Cu2B2STeSe2 (space group C2); HSE (remark: doubtful: it includes the strain energy of another functional's geometry); energy of mixing from Cu2B2SSe3 and Cu2B2STe3 in the C2 structure: 14.84 meV/atom